Q: What does r²SCAN give for C diffusion along the Σ13 (431)[-111] symmetric tilt grain boundary in fcc Cu (remark: this method missed its lab check)?
A: The activation energy for diffusion along [-111] (including any defect formation energy) is 0.84 eV, the activation energy for diffusion along [2-57] (including any defect formation energy) is 1.12 eV, the change in diffusion activation energy from bulk to boundary (direction of lowest activation energy) is -0.32 eV and the difference between grain-boundary and bulk activation energies plus segregation energy (lowest-barrier direction) is -1.18 eV.

Q: What does GGA-PBEsol give for Zr transport along the (11-22)/[1-100] symmetric tilt grain boundary in hexagonal close-packed Ru (remark: the same calculation in r2SCAN missed its lab check)?
A: The activation energy for diffusion along [1-100] (including any defect formation energy) is 4.43 eV, the activation energy for diffusion along [11-2-3] (including any defect formation energy) is 3.84 eV, the change in diffusion activation energy from bulk to boundary (direction of lowest activation energy) is -1.18 eV and the difference between grain-boundary and bulk activation energies plus segregation energy (lowest-barrier direction) is -1.78 eV.

Task: estimate the GGA-PBEsol result for Ni diffusion in bulk fcc Rh (remark: the same calculation in r2SCAN missed its lab check).
Answer: Ea (diffusion, incl. any defect formation) 3.77 eV

Task: estimate the RPBE result for Si diffusion along the Σ7 (321)[-111] symmetric tilt grain boundary in bcc Mo (remark: the same calculation in r2SCAN missed its lab check).
Answer: activation energy for diffusion along [-111] (including any defect formation energy) 1.05 eV, activation energy for diffusion along [1-45] (including any defect formation energy) 3.64 eV, change in diffusion activation energy from bulk to boundary (direction of lowest activation energy) -2.74 eV and difference between grain-boundary and bulk activation energies plus segregation energy (lowest-barrier direction) -3.65 eV